Computed values

Q: What does HSE06 on r2SCAN geometries give for a Zn atom (bonded to 4 O; 2.81 Å from the defect) at an O vacancy (charge +2; the missing O was bonded to 2 In and 1 Zn; nearest metals Zn at 2.4 Å, Zn at 2.8 Å, In at 2.9 Å, Ga at 3.9 Å and Zn at 4.0 Å) in low-density non-crystalline InGaZnO4 (mass density 4.75 g/cm³) (remark: such values missed their lab check; a learned potential made the glass; includes a lasting rearrangement of the glass)?
A: The ⁶⁷Zn C_Q is 25.1 MHz.

Q: What does HSE06 on r2SCAN geometries give for a Zn atom (bonded to 4 O; 3.50 Å from the defect) at an O vacancy holding two H (charge +2; as one H on metal and a hydroxyl; the missing O was bonded to 2 In and 2 Zn; nearest metals Zn at 1.9 Å, In at 2.0 Å, In at 2.3 Å, Zn at 3.0 Å and Zn at 3.5 Å) in amorphous In-Zn oxide (In:Zn = 1:2) (remark: such values missed their lab check; a learned potential made the glass)?
A: The ⁶⁷Zn C_Q is 29.0 MHz.

Q: What does r2SCAN with semicore states give for a Zn atom (bonded to 4 O at 1.89 to 2.21 Å) in non-crystalline Ga-Zn oxide of metal composition Ga:Zn = 1:2 (defect-free, melt-quenched sample 2) (remark: such values missed their lab check; a learned potential made the glass)?
A: The ⁶⁷Zn C_Q is 38.7 MHz.

Q: What does r²SCAN give for a Zn atom (bonded to 5 O; 3.50 Å from the defect) at an O vacancy holding two H (charge 0; as two H on metals; the missing O was bonded to 1 In, 1 Ga and 2 Zn; nearest metals Ga at 1.8 Å, Zn at 1.8 Å, Zn at 2.5 Å, In at 2.9 Å and Zn at 3.5 Å) in amorphous InGaZnO_x (In/Ga/Zn molar ratio 1/3/6) (remark: such values missed their lab check; a learned potential made the glass; includes a lasting rearrangement of the glass)?
A: The ⁶⁷Zn C_Q is 13.5 MHz and the η (EFG) is 0.83.

Task: estimate the LAK on r2SCAN geometries result for a Zn atom (bonded to 5 O; 2.87 Å from the defect) at interstitial H (charge +1; as a hydroxyl; nearest metals Zn at 2.3 Å, Ga at 2.4 Å, Ga at 2.7 Å, Zn at 2.9 Å and Zn at 3.1 Å) in amorphous InGaZnO_x (In/Ga/Zn molar ratio 1/1/2) (remark: such values missed their lab check; a learned potential made the glass; includes a lasting rearrangement of the glass).
Answer: ⁶⁷Zn C_Q 33.2 MHz

Q: What does r²SCAN give for a Zn atom (bonded to 4 O; 3.86 Å from the defect) at an O vacancy holding one H (charge +1; as H on metal; the missing O was bonded to 4 Zn; nearest metals Zn at 2.0 Å, Zn at 2.0 Å, Zn at 2.0 Å, Zn at 3.0 Å and Zn at 3.4 Å) in amorphous InGaZnO_x (In/Ga/Zn molar ratio 1/1/4) (remark: such values missed their lab check; a learned potential made the glass; the sign means little, as η is near 1)?
A: The ⁶⁷Zn C_Q is -16.7 MHz and the η (EFG) is 0.99.

Q: What does HSE06 on r2SCAN geometries give for a Zn atom (bonded to 4 O at 1.93 to 1.96 Å) in amorphous InGaZnO_x (In/Ga/Zn molar ratio 2/2/1) (defect-free, melt-quenched sample 8) (remark: such values missed their lab check; a learned potential made the glass)?
A: The ⁶⁷Zn C_Q is -8.0 MHz.

Task: estimate the r²SCAN result for a Zn atom (bonded to 3 O; to 4 O without the defect; 1.70 Å from the defect) at an O vacancy (charge 0; the missing O was bonded to 2 Ga and 1 Zn; nearest metals Ga at 1.4 Å, Ga at 1.6 Å, Zn at 1.7 Å, Zn at 3.3 Å and Zn at 3.4 Å) in non-crystalline Ga-Zn oxide of metal composition Ga:Zn = 1:5 (remark: such values missed their lab check; a learned potential made the glass).
Answer: ⁶⁷Zn C_Q 21.1 MHz and η (EFG) 0.66

Task: estimate the LAK on r2SCAN geometries result for a Zn atom (neighbours O at 1.97, 1.99 and 2.03 Å; H at 1.59 Å; nearest metal Zn at 2.75 Å; 1.59 Å from the defect) at an O vacancy holding one H (charge -1; as H on metal; the missing O was bonded to 1 In and 3 Zn; nearest metals Zn at 1.5 Å, Zn at 1.7 Å, Zn at 1.8 Å, Zn at 2.6 Å and Zn at 2.9 Å) in non-crystalline In-Zn oxide of metal composition In:Zn = 1:3 (remark: such values missed their lab check; a learned potential made the glass; metals trap two of the electrons, and in HSE06 such forms are almost never as stable as charge +1).
Answer: ⁶⁷Zn C_Q -23.4 MHz and η (EFG) 0.17

Q: What does r²SCAN give for a Zn atom (bonded to 4 O; 2.74 Å from the defect) at interstitial H (charge +1; as a hydroxyl; nearest metals Zn at 2.4 Å, Zn at 2.4 Å, Zn at 2.6 Å, Zn at 2.7 Å and Zn at 2.7 Å) in non-crystalline In-Zn oxide of metal composition In:Zn = 1:5 (remark: such values missed their lab check; a learned potential made the glass)?
A: The ⁶⁷Zn C_Q is 28.2 MHz and the η (EFG) is 0.71.

Task: estimate the LAK on r2SCAN geometries result for a Zn atom (bonded to 4 O at 1.89 to 1.99 Å) (the lower in coupling of 2 such) in amorphous In-Ga-Zn oxide (In:Ga:Zn = 5:1:6) (defect-free, quenched sample 3) (remark: such values missed their lab check; a learned potential made the glass).
Answer: ⁶⁷Zn C_Q -18.6 MHz

Q: What does LAK on r2SCAN geometries give for a Zn atom (bonded to 4 O; 3.98 Å from the defect) at an O vacancy (charge 0; the missing O was bonded to 3 In and 1 Ga; nearest metals Ga at 1.6 Å, In at 1.9 Å, In at 2.4 Å, In at 2.4 Å and Ga at 3.5 Å) in amorphous InGaZnO_x (In/Ga/Zn molar ratio 2/1/2) (remark: such values missed their lab check; a learned potential made the glass)?
A: The ⁶⁷Zn C_Q is 25.4 MHz.